Calculations on MgSc6S8 in Fm-3m, #225 with r²SCAN yield a states at the Fermi level of 0.30 per eV per atom.
Calculations on Ti8FeNi3 in P4/mmm, #123 with r²SCAN yield a states at the Fermi level of 0.76 per eV per atom.
Calculations on LiMgTl in P63/mmc, #194 with r²SCAN yield a states at the Fermi level of 0.31 per eV per atom.
Calculations on Ca2IrGa2 in C2/m, #12 with r²SCAN yield a states at the Fermi level of 0.43 per eV per atom.
With r²SCAN, we obtain for Hf2TiNbO in P4/mmm, #123 a states at the Fermi level of 0.73 per eV per atom.
With r²SCAN, we obtain for BaCu4F12 in Im-3m, #229 a states at the Fermi level of 0.099 per eV per atom.
Calculations on YMnCoSi2 in I-4m2, #119 with r²SCAN yield a states at the Fermi level of 0.52 per eV per atom.
With r²SCAN, we obtain for Sc3InO in Cm, #8 a states at the Fermi level of 0.52 per eV per atom.